DFT results

wurtzite-type AlN with calcium substituted on 8.33% and silicon on 8.33% of the cation sites, stress-free, one quasi-random Al40Ca4Si4N48 cell, single domain by DFT (r2SCAN) (remark: the same calculation in r2SCAN+rVV10 missed its lab check) -> piezoelectric constant d33 6.0 pm/V, piezoelectric constant d31 -2.4 pm/V, piezoelectric constant d15 -3.4 pm/V, piezoelectric constant d33,f of a clamped film (along c) 4.40 pm/V
polar orthorhombic (Pca21) HfO2 with Yb on 18.8% of the cation sites and compensating vacancies on 4.69% of the O sites, stress-free, one quasi-random Hf26Yb6O61 cell, single domain, axis 1 the long one and 3 along the polarization as counted from fluorite by hybrid DFT (HSE06) (remark: not checked against measurements; the polar phase is strongly distorted; a more distorted form of the stress-free polar phase is lower) -> piezoelectric constant d33 0.5 pm/V, piezoelectric constant d31 2.2 pm/V, piezoelectric constant d32 -1.2 pm/V, piezoelectric constant d15 5.7 pm/V, piezoelectric constant d24 11.4 pm/V, piezoelectric constant d33,f of a clamped film (along c) 0.63 pm/V
Ga-doped wurtzite AlN with Ga on 16.7% of cation sites, stress-free, one quasi-random Al40Ga8N48 cell, single domain by hybrid DFT (HSE06) (remark: the same calculation in r2SCAN+rVV10 missed its lab check) -> piezoelectric constant d33 4.5 pm/V, piezoelectric constant d31 -1.9 pm/V, piezoelectric constant d15 -2.8 pm/V, piezoelectric constant d33,f of a clamped film (along c) 3.47 pm/V
polar o-phase of HfO2 (Pca2_1) with Si substituting 6.25% of the cations and 1.56% of the O sites left vacant without charge compensation, stress-free, one quasi-random Hf30Si2O63 cell, single domain, axis 1 the long one and 3 along the polarization as counted from fluorite by DFT (LDA) (remark: not checked against measurements) -> piezoelectric constant d33 -3.2 pm/V, piezoelectric constant d31 -2.5 pm/V, piezoelectric constant d32 -0.9 pm/V, piezoelectric constant d15 -3.7 pm/V, piezoelectric constant d24 10.0 pm/V, piezoelectric constant d33,f of a clamped film (along c) -4.39 pm/V
Ga/F co-substituted polar orthorhombic ZrO2, Ga at 6.25% of the cation sublattice and F at 3.12% of the anion sublattice, stress-free, one quasi-random Zr30Ga2O62F2 cell, single domain, axis 1 the long one and 3 along the polarization as counted from fluorite by DFT (PBEsol) (remark: not checked against measurements) -> piezoelectric constant d33 -2.2 pm/V, piezoelectric constant d31 -4.4 pm/V, piezoelectric constant d32 -2.8 pm/V, piezoelectric constant d15 -6.3 pm/V, piezoelectric constant d24 11.6 pm/V, piezoelectric constant d33,f of a clamped film (along c) -4.37 pm/V
ZrO2 (polar orthorhombic, No. 29) doped with Sc and Nb on 6.25% and 6.25% of the cation sites respectively, stress-free, one quasi-random Zr28Sc2Nb2O64 cell, single domain, axis 1 the long one and 3 along the polarization as counted from fluorite by DFT (LDA) (remark: not checked against measurements) -> piezoelectric constant d33 -3.3 pm/V, piezoelectric constant d31 -1.2 pm/V, piezoelectric constant d32 -2.8 pm/V, piezoelectric constant d15 -2.4 pm/V, piezoelectric constant d24 9.3 pm/V, piezoelectric constant d33,f of a clamped film (along c) -4.73 pm/V
polar orthorhombic (Pca21) HfO2 with Ti on 9.38% of the cation sites, stress-free, one quasi-random Hf29Ti3O64 cell, single domain, axis 1 the long one and 3 along the polarization as counted from fluorite by DFT (PBEsol) (remark: not checked against measurements) -> piezoelectric constant d33 -3.0 pm/V, piezoelectric constant d31 -9.1 pm/V, piezoelectric constant d32 -2.4 pm/V, piezoelectric constant d15 -6.9 pm/V, piezoelectric constant d24 7.0 pm/V, piezoelectric constant d33,f of a clamped film (along c) -5.57 pm/V
wurtzite-type AlN with magnesium substituted on 8.33% and germanium on 8.33% of the cation sites, stress-free, one quasi-random Al40Mg4Ge4N48 cell, single domain by DFT (LDA) (remark: the same calculation in r2SCAN+rVV10 missed its lab check) -> piezoelectric constant d33 6.2 pm/V, piezoelectric constant d31 -2.6 pm/V, piezoelectric constant d15 -3.5 pm/V, piezoelectric constant d33,f of a clamped film (along c) 4.59 pm/V
polar o-phase of Hf0.5Zr0.5O2 (Pca2_1) with Ge substituting 6.25% of the cations and 3.12% of the O sites left vacant without charge compensation, stress-free, one quasi-random Hf15Zr15Ge2O62 cell, single domain, axis 1 the long one and 3 along the polarization as counted from fluorite by hybrid DFT (HSE06) (remark: not checked against measurements; functionals disagree widely) -> piezoelectric constant d33 -1.9 pm/V, piezoelectric constant d33,f of a clamped film (along c) -3.83 pm/V
wurtzite GaN with Ge on 12.5% of the cation sites and compensating vacancies on 4.17% of the cation sites, stress-free, one quasi-random Ga40Ge6N48 cell, single domain by DFT (LDA) (remark: the same calculation in r2SCAN+rVV10 missed its lab check) -> piezoelectric constant d33 3.0 pm/V, piezoelectric constant d31 -1.5 pm/V, piezoelectric constant d15 -3.6 pm/V, piezoelectric constant d33,f of a clamped film (along c) 2.27 pm/V
wurtzite-type Al0.67Sc0.33N with magnesium substituted on 2.08% and titanium on 2.08% of the cation sites, stress-free, one quasi-random Al30Sc16TiMgN48 cell, single domain by DFT (r2SCAN) (remark: the same calculation in r2SCAN+rVV10 missed its lab check) -> piezoelectric constant d33 23.0 pm/V, piezoelectric constant d31 -8.1 pm/V, piezoelectric constant d15 -2.2 pm/V, piezoelectric constant d33,f of a clamped film (along c) 12.48 pm/V
wurtzite-type GaN with lithium substituted on 16.7% and niobium on 16.7% of the cation sites, stress-free, one quasi-random Ga32Li8Nb8N48 cell, single domain by hybrid DFT (HSE06) (remark: the same calculation in r2SCAN+rVV10 missed its lab check) -> piezoelectric constant d33 6.1 pm/V, piezoelectric constant d31 -2.3 pm/V, piezoelectric constant d15 -2.3 pm/V, piezoelectric constant d33,f of a clamped film (along c) 4.09 pm/V
polar orthorhombic HfO2 (No. 29) with 9.38% of the anions replaced by N and 4.69% of the O sites vacant to balance charge, stress-free, Hf32O55N6 cell, single domain, axis 1 the long one and 3 along the polarization as counted from fluorite by hybrid DFT (HSE06) (remark: not checked against measurements; the polar phase is strongly distorted) -> piezoelectric constant d33 0.6 pm/V, piezoelectric constant d31 -2.5 pm/V, piezoelectric constant d32 -1.5 pm/V, piezoelectric constant d15 -0.8 pm/V, piezoelectric constant d24 7.8 pm/V, piezoelectric constant d33,f of a clamped film (along c) -0.48 pm/V
Lu-doped wurtzite GaN with Lu on 41.7% of cation sites, stress-free, one quasi-random Ga28Lu20N48 cell, single domain by DFT (PBEsol) (remark: the same calculation in r2SCAN+rVV10 missed its lab check) -> piezoelectric constant d33 19.8 pm/V, piezoelectric constant d31 -8.1 pm/V, piezoelectric constant d15 -4.2 pm/V, piezoelectric constant d33,f of a clamped film (along c) 9.67 pm/V
polar o-phase Hf0.5Zr0.5O2 (Pca2_1) doped with Ca on 3.12% of cation sites, with 1.56% of the O sites vacant for charge compensation and a further 3.12% vacant uncompensated, stress-free, one quasi-random Zr16Hf15CaO61 cell, single domain, axis 1 the long one and 3 along the polarization as counted from fluorite by DFT (PBEsol) (remark: not checked against measurements) -> piezoelectric constant d33 -2.1 pm/V, piezoelectric constant d31 -1.1 pm/V, piezoelectric constant d32 -2.4 pm/V, piezoelectric constant d15 -0.5 pm/V, piezoelectric constant d24 9.8 pm/V, piezoelectric constant d33,f of a clamped film (along c) -3.28 pm/V
polar orthorhombic HfO2 (space group 29) with a cation-site Sn fraction of 18.8%, stress-free, one quasi-random Hf26Sn6O64 cell, single domain, axis 1 the long one and 3 along the polarization as counted from fluorite by DFT (r2SCAN) (remark: not checked against measurements; uncertain, as one strain is very soft) -> piezoelectric constant d33 -6.4 pm/V, piezoelectric constant d31 -23.3 pm/V, piezoelectric constant d32 0.5 pm/V, piezoelectric constant d15 -12.5 pm/V, piezoelectric constant d24 2.9 pm/V
wurtzite-type GaN with lithium substituted on 4.17% and titanium on 8.33% of the cation sites, stress-free, one quasi-random Ga42Ti4Li2N48 cell, single domain by DFT (PBEsol) (remark: the same calculation in r2SCAN+rVV10 missed its lab check) -> piezoelectric constant d33 3.4 pm/V, piezoelectric constant d31 -1.7 pm/V, piezoelectric constant d15 -3.1 pm/V, piezoelectric constant d33,f of a clamped film (along c) 2.41 pm/V
Ca-doped wurtzite Zn0.67Mg0.33O with Ca on 4.17% of cation sites, stress-free, one quasi-random Zn30Mg16Ca2O48 cell, single domain by DFT (r2SCAN) (remark: the same calculation in r2SCAN+rVV10 missed its lab check) -> piezoelectric constant d33 17.2 pm/V, piezoelectric constant d31 -7.7 pm/V, piezoelectric constant d15 -10.5 pm/V, piezoelectric constant d33,f of a clamped film (along c) 8.28 pm/V
yttrium- and germanium-doped Pca2_1 ZrO2 with the two dopants on 12.5% and 6.25% of the cation sites respectively and 3.12% of the O sites vacant for charge compensation, stress-free, one quasi-random Zr26Y4Ge2O62 cell, single domain, axis 1 the long one and 3 along the polarization as counted from fluorite by r2SCAN+rVV10 (remark: not checked against measurements; the polar phase is strongly distorted; functionals disagree widely) -> piezoelectric constant d33 -2.9 pm/V, piezoelectric constant d33,f of a clamped film (along c) -1.88 pm/V
polar orthorhombic ZrO2 (space group 29) with a cation-site Ge fraction of 3.12%, stress-free, one quasi-random Zr31GeO64 cell, single domain, axis 1 the long one and 3 along the polarization as counted from fluorite by DFT (PBEsol) (remark: not checked against measurements) -> piezoelectric constant d33 -2.4 pm/V, piezoelectric constant d31 -3.5 pm/V, piezoelectric constant d32 -3.1 pm/V, piezoelectric constant d15 -4.0 pm/V, piezoelectric constant d24 11.1 pm/V, piezoelectric constant d33,f of a clamped film (along c) -4.46 pm/V
wurtzite-type GaN with beryllium substituted on 16.7% and silicon on 16.7% of the cation sites, stress-free, one quasi-random Ga32Be8Si8N48 cell, single domain by DFT (LDA) (remark: the same calculation in r2SCAN+rVV10 missed its lab check) -> piezoelectric constant d33 2.3 pm/V, piezoelectric constant d31 -1.1 pm/V, piezoelectric constant d15 -2.2 pm/V, piezoelectric constant d33,f of a clamped film (along c) 1.74 pm/V
wurtzite-type AlN with gallium substituted on 8.33% and gadolinium on 8.33% of the cation sites, stress-free, one quasi-random Al40Ga4Gd4N48 cell, single domain by DFT (PBEsol) (remark: the same calculation in r2SCAN+rVV10 missed its lab check) -> piezoelectric constant d33 7.1 pm/V, piezoelectric constant d31 -3.0 pm/V, piezoelectric constant d15 -4.3 pm/V, piezoelectric constant d33,f of a clamped film (along c) 4.98 pm/V
polar orthorhombic HfO2 (space group 29) with a cation-site Si fraction of 6.25%, stress-free, one quasi-random Hf30Si2O64 cell, single domain, axis 1 the long one and 3 along the polarization as counted from fluorite by r2SCAN+rVV10 (remark: not checked against measurements; uncertain, as one strain is very soft) -> piezoelectric constant d33 -3.2 pm/V, piezoelectric constant d31 -7.0 pm/V, piezoelectric constant d32 -0.6 pm/V, piezoelectric constant d15 -12.0 pm/V, piezoelectric constant d24 8.4 pm/V
polar orthorhombic ZrO2 (space group 29) with a cation-site Ce fraction of 6.25%, stress-free, one quasi-random Zr30Ce2O64 cell, single domain, axis 1 the long one and 3 along the polarization as counted from fluorite by DFT (PBEsol) (remark: not checked against measurements) -> piezoelectric constant d33 -2.9 pm/V, piezoelectric constant d31 -2.0 pm/V, piezoelectric constant d32 -3.1 pm/V, piezoelectric constant d15 -2.7 pm/V, piezoelectric constant d24 9.8 pm/V, piezoelectric constant d33,f of a clamped film (along c) -4.66 pm/V